First-principles data

a-In–Ga–Zn–O with cation ratio In:Ga:Zn = 1:1:2, Zn atom (bonded to 4 O; 3.07 Å from the defect) at an O vacancy holding two H (charge 0; as two H on metals; the missing O was bonded to 2 In and 2 Zn; nearest metals Zn at 2.1 Å, Zn at 2.2 Å, In at 2.2 Å, In at 2.5 Å and Zn at 3.5 Å) | LAK on r²SCAN geometries (remark: such values missed their lab check; a learned potential made the glass) | ⁶⁷Zn NMR quadrupolar coupling parameter C_Q: 26.7 MHz
reaction Ir(MeCp)(chd)* + H* → Ir(chd)* + MeCpH* on Ir(211), MeCpH: 1-methylcyclopentadiene, chd: 1,3-cyclohexadiene | rev-vdW-DF2 (remark: the saddle is only one stage's, and another may be higher; DFT didn't follow the whole path) | Ir–C distance in the transition state, breaking bond: 2.14 Å | transition-state C–H distance for the bond being formed: 1.48 Å | imaginary frequency of the transition state (magnitude, rigid slab): 745 cm-1 | net Bader charge of the adsorbate at the transition state: 0.10 e | zero-point energy correction to the forward activation energy: 0.04 eV
amorphous In-Ga-Zn oxide (In:Ga:Zn = 2:1:3), Zn atom (bonded to 4 O; 2.32 Å from the defect) at an O vacancy holding one H (charge -1; as H on metal; the missing O was bonded to 2 In and 2 Zn; nearest metals Zn at 1.9 Å, In at 1.9 Å, Zn at 2.3 Å, In at 2.6 Å and Zn at 3.7 Å) | DFT (r2SCAN) (remark: such values missed their lab check; a learned potential made the glass; it may ionize in a larger cell; metals trap two of the electrons, and in HSE06 such forms are almost never as stable as charge +1) | ⁶⁷Zn NMR quadrupolar coupling parameter C_Q: -14.0 MHz | asymmetry η_Q of the quadrupole coupling tensor: 0.21
hcp Ti (10-12)[1-210] symmetric tilt grain boundary containing Cd, replacing titanium 3.6 Å from the grain-boundary plane, one solute atom for every 0.81 nm² | DFT (r2SCAN) (remark: this method missed its lab check; the host has moments that may be an artifact) | E_seg vs. substitutional solute in bulk Ti (E_seg < 0: segregation favored): -0.02 eV
bare (110) face of tungsten, bis(cyclopentadienyl)dihydridomolybdenum adsorbed on a full inhibitor layer of acetylacetone (enol) (bound by Hacac → C5H7O2* + ½ H2; 2.7 per nm²), 1.48 nm² surface unit cell | transition-state theory on optB88-vdW//r²SCAN+rVV10 (remark: not checked against measurements; with estimated vibrations) | Arrhenius E_des for intact molecular desorption at 250 °C: 0.57 eV | log10(k_des/s⁻¹) for molecular desorption at 150 °C: 10.2 | log10(k_des/s⁻¹) for molecular desorption at 250 °C: 11.6 | log10(k_des/s⁻¹) for molecular desorption at 350 °C: 12.4
interstitial H in amorphous In-Ga-Zn oxide (In:Ga:Zn = 1:2:1), Fermi level at the conduction band minimum, against ½H2 | HSE06 (relaxed in HSE06) (remark: a learned potential made the glass; not checked against measurements) | SD of E_form over sites (charge state +1): 0.27 eV | std. dev. of ΔE_f among defect sites (charge state -1, only hydride sites kept at -1): 0.37 eV
β-Si3N4 (P63/m), C on Si's site next to interstitial H, charge -1, Cs symmetry, local vibrational mode: the highest of 4 found about its light atoms, mainly a stretch of C-H | DFT (r2SCAN) (remark: the defect has a further local mode, which wasn't calculated) | H→D isotope shift of the defect's harmonic vibrational frequency: -799.6 cm-1 | harmonic H/D frequency ratio with the defect's H replaced by D: 1.359 | harmonic isotopic shift Δν relative to ¹²C on ¹³C labeling of the defect's C atom: -8.9 cm-1
unsupported (010) nanosheet comprising 5 cationic layers of antipolar Pbca-HfO2, bare slab, Miller indices for a 10.0 × 5.2 × 5.0 Å cell | r²SCAN+rVV10 (remark: not checked against measurements) | surface stress σ_s parallel to the 5.04 Å side of the cell (+ tensile, − compressive): -2.26 N/m | τ_⊥ (surface stress normal to the 5.04 Å cell edge, tension positive): -4.47 N/m | shear surface stress along the 5.04 Å cell edge (absolute value): 0.00 N/m
H2O adsorbed on Cl-terminated Si(100)-(2×1) with one Cl per dimer atom, non-dissociative adsorption, θ = 0.85 nm⁻² | r²SCAN+rVV10 | Bader net charge on the adsorbed molecule or its fragments: -0.02 e | VL shift upon adsorption: -0.22 eV
the gas-phase reaction As(SiMe3)Cl2 → AsCl2 + SiMe3 | r²SCAN-D4//PBE0-D3(BJ) | reaction enthalpy for bond cleavage at 298 K: 246.1 kJ/mol
bare (110) face of NiAl, O atom (bonded to C and Si, and to Al of the surface) of intact adsorbed SiMe3(OMe), coverage 1.08 × 10¹⁴ cm⁻² | r²SCAN ΔSCF on r²SCAN+rVV10 geometries (remark: not checked against measurements) | initial-state part of the O 1s shift (relative to O bonded to C and Si in gaseous SiMe3(OMe), after adding the adsorbate-free surface's work function): 2.73 eV
layered Ruddlesden-Popper perovskite Ca3Hf2O7, (001) film at +2% biaxial strain, space group Cmc21, the ideal Ruddlesden-Popper cell's axes a ≤ b | DFT-LDA (remark: not checked against measurements) | cell parameter a: 4.045 Å | b: 4.045 Å | length of lattice vector c: 19.181 Å | unit-cell volume per formula unit (V/Z): 156.91 Å³ | average cation–anion–cation bond angle between linked octahedra: 147.5 °
Ge–S bond cleavage in GeH2(OH)-SGeH3 (a cluster model of GeS2) by H3PO4 in aqueous solution, 3 extra explicit H2O, [etchant] = 1 M, direct route, no adduct | r²SCAN-D4/SMD//B3LYP-D4 (remark: this method missed its lab check; the change with temperature is unreliable) | log10 k (Eyring, per bond, k in s⁻¹, 80 °C, 1 M etchant): 1.0 | log10 k (Eyring, per bond, k in s⁻¹, 160 °C, 1 M etchant): 1.3
SiMe2Cl2 adsorbed on hydroxylated monoclinic ZrO2(-111), with 4.5 bridging OH per nm², non-dissociative adsorption, θ = 0.75 nm⁻² | ωB97M-V//r²SCAN+rVV10 (remark: not checked against measurements; partly dissociated, with a bond stretched by over 18%; at best metastable, as a reacted form is lower in r2SCAN+rVV10; a bond of the surface opens) | energy of adsorption, negative when adsorption is favorable: -1.08 eV
gas-phase reaction Zr(NH2)4 → Zr(NH2)3 + NH2 | a collision-limit estimate on ωB97M-V//PBE0-D3(BJ) (remark: not checked against measurements) | upper bound on log10(k∞/s⁻¹) at 200 °C: -28.2 | upper bound on log10(k∞/s⁻¹) at 300 °C: -20.2 | upper bound on log10(k∞/s⁻¹) at 400 °C: -14.6
amorphous InGaZnO4, O atom (bonded to 1 In, 2 Ga and 1 Zn; 2.93 Å from the defect) at an O vacancy (charge 0; the missing O was bonded to 1 In, 1 Ga and 1 Zn; nearest metals Zn at 1.7 Å, Ga at 1.7 Å, In at 2.5 Å, Ga at 2.6 Å and In at 2.9 Å) | HSE06 on r²SCAN geometries (remark: such values missed their lab check; a learned potential made the glass; includes a lasting rearrangement of the glass; the sign means little, as η is near 1) | NQCC C_Q for ¹⁷O: -2.16 MHz
reaction Si(OH)3-SiH3 + HF2⁻ (Si-Si cleavage, aqueous, Si cluster model), 1 further explicit water, etchant at 1 mol/L, associative path | PBE0-D3(BJ)/SMD//B3LYP-D4 (remark: this method missed its lab check; with so few waters the separated reactants lie too high, so the etchant seems too reactive) | ΔG(separated reactants → reactant complex) at 25 °C: 2.5 kJ/mol | relative Gibbs energy of TS1 (Si-F formation, 25 °C, separated reactants taken as zero): 47.3 kJ/mol | free energy of the adduct intermediate relative to the isolated reactants at 25 °C: 27.5 kJ/mol | ΔG(25 °C) for separated reactants → TS2 (3 H transfers accompanying Si–Si cleavage): 55.2 kJ/mol | free energy of the product complex with respect to the isolated reactants at 25 °C: -89.0 kJ/mol
gas-phase reaction NHF2 → NF2 + H | a collision-limit estimate on PBE0-D3(BJ) (remark: not checked against measurements) | upper bound on log10(k∞/s⁻¹) at 200 °C: -15.5 | upper bound on log10(k∞/s⁻¹) at 300 °C: -9.9 | upper bound on log10(k∞/s⁻¹) at 400 °C: -6.0
amorphous Al2O3 with 7.2×10¹⁴ OH/cm², benzoic acid adsorbed, 1.11 nm² surface unit cell | r²SCAN+rVV10 (remark: includes a surface proton's move; one patch of a glass that a learned potential made; the slab has a lower form) | dipole moment change per cell upon adsorption (positive end outward = positive): 0.51 e Å | zero-point energy (ZPE) contribution to the adsorption energy: 0.00 eV | harmonic adsorption entropy at 250 °C and 1 bar: -208 J/(mol K)
O-covered Mo(110) (0.50 ML, threefold sites, 2×1), Ru atom (bonded to 4 O) of intact adsorbed RuO4, coverage 0.89 × 10¹⁴ cm⁻² | PBEsol ΔSCF on r²SCAN+rVV10 geometries (remark: not checked against measurements; partly dissociated, with a bond stretched by over 18%; at best metastable, as a reacted form is lower; a bond of the surface opens; less sure for a transition metal in a compound) | Ru 3d5/2 CLS relative to Ru coordinated to 4 O in an isolated RuO4 molecule, with the pre-adsorption surface work function added: -8.68 eV
initially bare CoSi2(111), ending in a Si-Co-Si trilayer, after adsorbing 24.6 F per nm², reaction HF(g) → F(surface) + 1/2 H2(g), surface unit cell of 1.10 nm² | r²SCAN+rVV10 (remark: not checked against measurements; a rebuilt layer, which a real surface needn't reach) | mean energy of reaction for building up this coverage from zero: -1.27 eV
Xe + W system (two neutral atoms in free space), most stable electronic state found within the spin-unrestricted approach | scalar-relativistic MP2 (remark: unlike r2SCAN's) | net number of unpaired electrons at 0.6 Å: 2 | net number of unpaired electrons at 1.3 Å: 0.00
4H-silicon carbide (#186), Li at the C position, lattice site of multiplicity 2 and Wyckoff letter a, bonded to 4 Si, bond lengths averaging 1.89 Å | r²SCAN with HSE06 band edges (remark: a further charge may be stable) | most positive stable charge state: 3 e | lowest thermodynamically stable charge state: -1 e
H at an interstitial site in amorphous In-Ga-Zn oxide (In:Ga:Zn = 1:3:6 at. ratio) | DD-PBE0 (remark: a learned potential made the glass; not checked against measurements; only 16 of 32 sites gave a value; a larger cell would probably lower r2SCAN's barrier at some sites) | inter-site standard deviation of the lowest single-step barrier, metal-bound H to hydroxyl, charge -1: 0.33 eV
Ti-substituted Pca2₁ ZrO2, 9.38% of cation sites, fully relaxed Zr29Ti3O64 supercell, one special quasi-random structure | r²SCAN+rVV10 | Born effective charge Z* of Ti (average): 5.35 e | Born effective charge Z* of Zr (average): 5.41 e | Born effective charge Z* of O (average): -2.70 e
iridium monosilicide (#62), stoichiometric compound | r²SCAN + transition-state theory with r²SCAN vibrations (remark: this method missed its lab check on diffusion in compounds; the perfect crystal would probably distort at 0 K; a lower path may exist; the crystal distorts easily, so it may depend on the cell; may not be converged with the cell's size) | E_a of Ir net-transport diffusivity (not tracer) at 300 °C, ∥ c: 4.15 eV | log₁₀(D_c / cm² s⁻¹) for net Ir transport at 100 °C (non-tracer): -58.5 | log₁₀(D_c / cm² s⁻¹) for net Ir transport at 300 °C (non-tracer): -38.9 | log₁₀(D_c / cm² s⁻¹) for net Ir transport at 400 °C (non-tracer): -33.5 | frequency factor D_0 for net transport of iridium along c, as distinct from tracer diffusion: 0.004 cm²/s | c-axis diffusion activation volume of Ir for net transport, not tracer diffusion: 0.62 atomic volumes
S + Sc system (two neutral atoms in free space), lowest-energy state found, with respect to the isolated atoms | scalar-relativistic CCSD(T) (remark: not checked against measurements; less sure, as one determinant describes the pair poorly) | interatomic potential energy U(r) at r = 1.1 Å: 48.30 eV | interatomic potential energy U(r) at r = 1.4 Å: 12.28 eV
Hf0.5Zr0.5O2:Sc,F (Pbcn, Sc cation fraction 6.25%, F anion fraction 3.12%), fully relaxed Hf15Zr15Sc2O62F2 supercell, one special quasi-random structure | r²SCAN+rVV10 | volume per cation site: 36.70 Å³
Cl2 on an initially clean TiO2(101) surface, anatase polymorph, non-dissociative adsorption, θ = 0.86 nm⁻² | r²SCAN+rVV10 | shortest bond from adsorbate Cl to surface Ti: 2.84 Å | maximum adsorption-induced Cl–Cl bond length change: 0.002 Å
exchange reaction TiBr4(g) + Al(CH3)3(g) → Ti(CH3)Br3(g) + Al(CH3)2Br(g) | PBE0-D3(BJ)//ωB97X-D3(BJ) (remark: not checked against measurements) | molar reaction enthalpy Δ_rH at T = 298 K: -12.7 kJ/mol
rutile TiO2 with 1 Ti replaced by Mg and 2 O by F in a supercell of 8 formula units, lowest-energy configuration found, zero stress, space group C2/m, axes of the ideal rutile cell with a ≤ b | DFT-LDA (remark: the same calculation in PBEsol on the r2SCAN+rVV10 structure missed its lab check) | electronic dielectric constant along a: 5.97 | high-frequency relative permittivity ε_∞ in the b direction: 5.97 | ε_∞ along c: 7.18
HCHO* on Si-terminated t-MoSi2(112) | rev-vdW-DF2 (remark: this method missed its lab check on binding energies) | harmonic ΔG_ads at 200 °C, 10 Pa: -0.46 eV | harmonic ΔG_ads at 300 °C, 10 Pa: -0.20 eV | harmonic ΔG_ads at 400 °C, 10 Pa: 0.06 eV